## rhombohedral BiFeO3 (R3c), +1% biaxial strain in the (10-10) plane
GGA-PBEsol results
softest optical mode frequency at q = 0 (negative if unstable): 86.23 cm^-1